Calculated properties

At the DFT-r2SCAN level, ZnMg$_{5}$TeS$_{2}$Se$_{3}$ [P1] shows a formation energy from the elements of -1.3 eV/atom. According to DFT-HSE06, BiAu$_{4}$Sr$_{4}$Sb$_{3}$ [P$\bar{4}$3m] has a density of states within about 0.4 eV of the Fermi energy of 0.038 states/eV per atom and an enthalpy of mixing ΔH$_{mix}$ from the F$\bar{4}$3m end members SrAuBi and SrAuSb of 1.528 meV atom⁻¹. At the DFT-HSE06 level, Pt4Ta3Nb [I4/mmm] shows a lowest ω$_{opt}$(Γ) (< 0 if imaginary) of 76.52 cm⁻¹. At the PET-OMat-S (machine-learned potential) level, Ag$_{4}$NaCl$_{5}$ [I4/mmm] shows a V/N of 22 Å³/atom. At the PBEsol+DMFT level, MoV$_{2}$TaO$_{6}$ [R3] (at p = 5 GPa) shows a largest screened d-shell local moment in the paramagnetic phase of 2.688 μB and a max. d-shell μ$_{inst}$ of 2.843 μB. At the DFT-HSE06 level, BiGa$_{2}$Rh$_{4}$V$_{4}$Sb [I$\bar{4}$] shows a calculated electronic band gap of 1.1 eV. According to DFT-PBEsol, WCaSe$_{4}$ [I4$_{1}$/a] has an elastic stiffness constant C$_{33}$ of 39.72 GPa, an elastic stiffness constant C$_{44}$ of 7.88 GPa, a Γ-point frequency of the computational cell's topmost phonon branch of 308.8 cm⁻¹, a Hill-averaged Poisson ratio of 0.378, an isotropic aggregate V$_{P}$ of 2.996 km s⁻¹ and a polycrystalline shear wave velocity of 1.329 km s⁻¹. According to r2SCAN+rVV10, TiHfGe [Ima2] has a V/N of 18 Å³/atom. At the DFT-r2SCAN level, Al$_{2}$Mo$_{5}$Ru [P$\bar{4}$m2] shows a formation energy from the elements of -0.2 eV/atom. At the DFT-HSE06 level, In$_{4}$ScLuS$_{8}$ [C2/m] (biaxial ε$_{∥}$ = -3%, (010) plane) shows a calculated electronic band gap of 0.0 eV. According to DFT-r2SCAN, ordered KBaAs$_{0.75}$P$_{0.25}$ [P$\bar{4}$3m] has a formation energy from the elements of -1.0 eV/atom. At the HISS+SOC level, PdNiLaAs$_{2}$ [F222] shows a V/N of 18 Å³/atom.